compound	space group	functional	result
Nb3W5	Im-3m	PBEsol	D(E) averaged from about 0.2 eV below to about 0.2 eV above EF 0.465 states/eV per atom
cubic GaRh2Ti	Fm-3m	LDA (VWN)	D(E) averaged from about 0.2 eV below to about 0.2 eV above EF 0.878 states/eV per atom; average band velocity magnitude at EF 2.373 10⁵ m/s